Q: What does one-shot HSE06 on r2SCAN+rVV10 orbitals and geometries give for a free-standing (001) film of 6 cation layers cut from monoclinic (P21/c) Hf0.5Zr0.5O2 (Hf and Zr in alternate planes, 2×1 cell, bare, doped with 1 Sr for Hf and 1 O vacancy per 53 Å² cell, dopants in the outermost cation layer at the face with the lower vacuum level before doping) (remark: not checked against measurements; includes a lasting rearrangement of the host)?
A: The solution energy (taking up rock-salt SrO and giving off monoclinic HfO2) is -1.229 eV per Sr.

Q: What does DD-r2SCAN give for the Bi(Zr) defect in monoclinic zirconium dioxide [P21/c, #14] (μ_tot(q = +1) = 0 μB, μ_tot(q = 0) = 1 μB) (remark: one charge is never the lowest (negative U); the host also self-traps holes; such values missed their lab check)?
A: The vertical emission energy if radiative (hole capture at charge 0) is 1.41 eV and the vertical photoionization energy (hole release from charge +1) is 3.67 eV.

Q: What does PBE0-D3(BJ)/SMD//B3LYP-D4 give for the reaction of the HF2⁻ anion with InCl2(H2O)–OIn(OH)2(H2O) (model compound for In2O3) that cleaves the In–O linkage in water (microsolvated by 3 extra waters, 1 mol/L etchant, metal binds the entering ligand first) (remark: this method missed its lab check; the change with temperature is unreliable; the metal has fewer neighbors than in many solids, so may react far more easily than its film; the metal may hold too few waters; ωB97M-V's barriers on metals are below measured ones; forms with a further bridge, which can be much lower, were left out)?
A: The log10 of the Eyring rate per bond in s⁻¹ (80 °C, 1 mol/L of etchant) is 6.4.

Q: What does LDA on rescaled PBEsol geometries give for a large monolayer island on the (0001) surface of Co [P63/mmc] (unreconstructed, Wulff shape at 0 K from the close-packed steps (A and B in turn) and the open step along [1-100]) (remark: the same calculation in r2SCAN+rVV10 missed its lab check)?
A: The ratio of the island's greatest width to its least is 1.11, the share of the island's perimeter (taken by the close-packed steps (A and B in turn)) is 87 % and the share of the island's perimeter (taken by the open step along [1-100]) is 13 %.

Task: estimate the LAK on r2SCAN geometries result for the nearest metal to an H on metal at interstitial H (charge -1) in gallium zinc oxide (amorphous, 1 Ga per 2 Zn) (remark: such values missed their lab check; a learned potential made the glass; some sites include a lasting rearrangement of the glass; most sites probably have a lower form).
Answer: size of the quadrupole coupling C_Q of ⁷¹Ga (mean over 7 sites where that is Ga) 22.2 MHz, size of the quadrupole coupling C_Q of ⁷¹Ga (lowest of 7 sites where that is Ga) 7.3 MHz, size of the quadrupole coupling C_Q of ⁷¹Ga (highest of 7 sites where that is Ga) 32.8 MHz and scatter (1σ) of the size of the quadrupole coupling C_Q of ⁷¹Ga (over 7 sites where that is Ga) 10.2 MHz

Task: estimate the HSE06 on r2SCAN geometries result for an O atom (bonded to 3 In and 1 Zn; 3.64 Å from the defect) at an O vacancy with one H 3.7 Å away (charge -1; as H on metal; the missing O was bonded to 3 In; the metals nearest to the vacant site are In at 1.9 Å, In at 2.0 Å, In at 2.4 Å, In at 2.7 Å and Zn at 4.0 Å) in indium zinc oxide (amorphous, 5 In per 1 Zn) (remark: such values missed their lab check; a learned potential made the glass; the structure isn't a minimum in HSE06; it may ionize in a larger cell; metals trap two of the electrons, and in HSE06 such forms are almost never as stable as charge +1).
Answer: quadrupole coupling C_Q of ¹⁷O -2.98 MHz

Q: What does binary-encounter-Bethe (BEB) theory on G0W0 levels//ωB97X-D3(BJ) give for gaseous Ru(allyl)I(CO) (name: (allyl)(carbonyl)iodoruthenium) (remark: not checked against measurements)?
A: The electron-impact ionization rate coefficient (Maxwellian electrons, kT = 2 eV) is 1.2e-15 m³/s, the electron-impact ionization rate coefficient (Maxwellian electrons, kT = 3 eV) is 7.8e-15 m³/s, the electron-impact ionization rate coefficient (Maxwellian electrons, kT = 5 eV) is 4.1e-14 m³/s and the electron-impact ionization rate coefficient (Maxwellian electrons, kT = 10 eV) is 1.8e-13 m³/s.

Q: What does LAK on r2SCAN geometries give for zirconium-doped Zn2SnO4 (P4122) with Zr substituting on 6.25% of Sn sites (7.7×10²⁰ cm⁻³) (neutral dopants in a periodic supercell, undoped r2SCAN lattice parameters, without SOC) (remark: not checked against measurements)?
A: The band velocity relative to the undoped band's (corrected for the array's band folding, conduction band, at the level that one electron per dopant would reach) is 0.99, the spectral weight kept by the unfolded band (conduction band, at the level that one electron per dopant would reach) is 97 %, the share of the band on Zr (conduction band, at the level that one electron per dopant would reach) is 0.2 % and the share of the band on the replaced atom before doping (conduction band, at the level that one electron per dopant would reach) is 1.4 %.

Task: estimate the PBE0-D3(BJ)//ωB97X-D3(BJ) result for the gas-phase oxidative addition CoH(PF3)3 + SiH2Cl2 → CoH(SiH2Cl)Cl(PF3)3 (remark: the same calculation in ωB97M-V missed its lab check on transition metals' reaction enthalpies; an atom bridges the metal and another atom in the product).
Answer: reaction enthalpy at 298 K -53.8 kJ/mol

Q: What does r2SCAN with half a core hole give for an O atom (neighbours Ga at 1.91 Å (which has 5 O), In at 2.06 Å (5 O), In at 2.15 Å (5 O); 3.54 Å from the defect) at an O vacancy (charge 0; the missing O was bonded to 1 In, 2 Ga and 1 Zn; nearest metals Ga at 1.5 Å, Zn at 1.8 Å, In at 2.3 Å, Ga at 2.8 Å and Zn at 3.1 Å) in amorphous In-Ga-Zn oxide (In:Ga:Zn = 1:4:1) (1 eV broadening, energy scale calibrated to ZnO's measured peak) (remark: such values missed their lab check; a learned potential made the glass)?
A: The onset of the O K-edge absorption (where the cross-section reaches 0.25 Mb) is 531.21 eV, the centroid of the O K-edge absorption (over 528 to 548 eV) is 539.16 eV, the peak energy of the O K-edge absorption (1st of 3 peaks) is 532.6 eV, the peak energy of the O K-edge absorption (2nd of 3 peaks) is 534.1 eV and the peak energy of the O K-edge absorption (3rd of 3 peaks) is 540.3 eV.

Q: What does LAK on r2SCAN geometries give for an O atom (bonded to 1 In and 3 Zn at 1.97 to 2.13 Å) (the lower in coupling of 2 such) in indium zinc oxide (amorphous, 1 In per 5 Zn) (pristine, quenched model 6) (remark: such values missed their lab check; a learned potential made the glass)?
A: The quadrupole coupling C_Q of ¹⁷O is 1.93 MHz.

Q: What does HSE06 on r2SCAN geometries give for 4H-SiC (space group P6₃mc) in which Tl replaces 2.78% of the C atoms (1.3×10²¹ cm⁻³) (neutral dopants periodically arranged on hexagonal sites (4 Si neighbors, symmetry 3m), undoped lattice constants from r2SCAN, SOC omitted) (remark: not checked against measurements; another form is close in energy, and other methods may prefer it)?
A: The shift of the valence band edge on doping (aligned at the host's cores) is -0.186 eV, the spectral weight kept by the valence band edge is 81 %, the share of the valence band edge on Tl is 0.6 %, the spin splitting of the valence band edge (minority minus majority) is 0.012 eV, the shift of the conduction band edge on doping (aligned at the host's cores) is 0.015 eV and the spectral weight kept by the conduction band edge is 87 %.

Task: estimate the r2SCAN on r2SCAN+rVV10 geometries result for a free film of body-centred tetragonal (P42/mnm) ZnO (water chemical potential of -1.5 eV referenced to the isolated H2O molecule at 0 K, from bulk and surface energies alone) (remark: the same calculation in r2SCAN+rVV10 missed its lab check; rough under about 2 nm).
Answer: thickness below which it is more stable than the wurtzite (P63mc) phase (at that phase's density) 1.6 nm

Q: What does r2SCAN ΔSCF on r2SCAN+rVV10 geometries give for a C atom (bonded to 3 H and N; one of 4 alike) of intact adsorbed SiMe2(NMe2)2 on bare Pd(111) surface (surface coverage 0.95 nm⁻²) (remark: not checked against measurements)?
A: The core-level C 1s binding-energy shift (relative to C bonded to 3 H and N in gaseous SiMe2(NMe2)2, after adding the adsorbate-free surface's work function) is -0.29 eV, the initial-state part of the C 1s shift (relative to C bonded to 3 H and N in gaseous SiMe2(NMe2)2, after adding the adsorbate-free surface's work function) is 2.06 eV and the final-state (screening) part of the C 1s shift (relative to C bonded to 3 H and N in gaseous SiMe2(NMe2)2, after adding the adsorbate-free surface's work function) is -2.35 eV.

Task: estimate the RPBE//r2SCAN+rVV10 result for the etch step Cl(g) → Cl (on the site's own Si), with the surface's Ge-Si parted (the first reaction of Cl• near the Si-Si back bond of (*Ge)(*Si)SiCl2; once the site has reacted with 1 Cl2; Ge in place of one of the site's Si neighbours) on dimerized Si(100)-(2×1) with one terminal Si-Cl bond per dimer atom (lateral cell size: 1.18 nm²) (remark: not checked against measurements; includes the strain of a crowded layer; without the halogen atom's spin-orbit coupling).
Answer: adsorption energy before reaction (negative if bound) -0.24 eV and reaction energy (from the separated reactants to the product) -1.88 eV

Q: What does r2SCAN+rVV10//rev-vdW-DF2 give for the reaction Al(N(CH3)2)(Cp)* → Al(N(CH3)2)* + (Cp)* on Al/Cu-terminated η2-CuAl(001) (axes b < c < a) (remark: this method puts whole depositions too far uphill)?
A: The reaction energy (each species adsorbed separately) is -0.13 eV.

Q: What does r²SCAN give for interstitial O near the a-Al2O3/a-InGaZnO4 interface (distance to interface 2 = 0.9 Å, in a-Al2O3, CN(O) = 2 at q = +2, CN(Al) = 3 at q = -2, EF - E_VBM(a-InGaZnO4) = 0, μ referenced to O2 molecules) (remark: one site in one model; not converged with the cell's size; not checked against measurements)?
A: The formation energy (charge 0) is 0.96 eV.

Q: What does r2SCAN with semicore states give for an O atom (bonded to 4 In at 2.10 to 2.38 Å) in indium gallium oxide (amorphous, 2 In per 1 Ga) (pristine, quenched model 7) (remark: such values missed their lab check; a learned potential made the glass)?
A: The quadrupole coupling C_Q of ¹⁷O is -2.95 MHz.

Task: estimate the r²SCAN result for an O atom (bonded to 3 Ga; 1.75 Å from the defect) at an O vacancy with one H 3.9 Å away (charge +1; as H on metal; the missing O was bonded to 3 Ga; the metals nearest to the vacant site are Ga at 1.8 Å, Ga at 2.1 Å, Ga at 2.4 Å, Ga at 2.9 Å and Ga at 3.2 Å) in gallium zinc oxide (amorphous, 5 Ga per 1 Zn) (remark: such values missed their lab check; a learned potential made the glass).
Answer: quadrupole coupling C_Q of ¹⁷O 5.26 MHz and field-gradient asymmetry η 0.74

Q: What does r2SCAN on HSE06 geometries give for Hf on Y's site next to Zr on Y's site in cubic Y2O3 [Ia-3] (charge +1, spin 1/2, on the Y site with 6 O at a mean 2.28 Å and the Y site with 6 O at a mean 2.28 Å, about C1 symmetry, nucleus: Y with 6 O at 2.23 to 2.44 Å, 3.82 Å from the atom with the most spin)?
A: The net spin on the atom (in its Voronoi cell) is 0.128 electrons.

Task: estimate the HSE06-D3(BJ)//r2SCAN+rVV10 with a ωB97M-V cluster correction result for the etch step (*N)SnF3 + HCl(g) → *NH + SnClF3(g) (HCl breaking the last Sn-N back bond; once the site has reacted with 2 HF; Sn in place of the reacting Si atom; the site also has a dative bond to *NH; the site also has a dative bond to *NH2) on β-Si3N4(0001) with 6.0 NH2 and 6.0 NH per nm² (1.50 nm² cell) (remark: r2SCAN+rVV10 missed its lab check on barriers; a higher saddle may lie on the way; a proton is already shared or passed in the adsorbed state; the saddle covers only a later part of the step).
Answer: activation barrier (from the adsorbed state) 1.32 eV

Q: What does HSE06 give for a Ga atom (bonded to 2 O at 1.78 to 2.12 Å and 2 N at 1.93 to 1.94 Å; 2.1 Å from the defect's centre; 0.6 Å into the GaN from the interface) at an N vacancy (charge +1; 0.6 Å into the GaN from the interface) in a stack of SiO2 film on the GaN(1-100) substrate (remark: one small model of the interface; atoms move off their sites)?
A: The intrinsic-atomic-orbital (IAO) charge of Ga (ground state) is 1.00 e.

Q: What does harmonic transition-state theory on r2SCAN+rVV10//rev-vdW-DF2 give for SiN(C(CH3)(NCH3))(CH3)* + H* formation from SiHN(C(CH3)(NCH3))(CH3)* on (110)-oriented, Co/Si-terminated CoSi2 (remark: the same calculation in rev-vdW-DF2 missed its lab check on barriers)?
A: The log10 of the forward rate constant in s⁻¹ (200 °C) is 5.5, the log10 of the forward rate constant in s⁻¹ (300 °C) is 6.9, the log10 of the forward rate constant in s⁻¹ (400 °C) is 7.8 and the log10 of the backward rate constant in s⁻¹ (300 °C, per site at unit coverages) is 0.4.

Task: estimate the HSE06 result for Ga(Si)-H(i) in 4H-silicon carbide [P63mc, #186] (k configuration on the Si sublattice, M(q = -1) = 1 μ_B, M(q = -2) = 0 μ_B) (remark: one charge is never the lowest (negative U); the pair isn't bound at some charges).
Answer: transition level above valence band (-1/-2) 1.63 eV and transition level below conduction band (-1/-2) 1.51 eV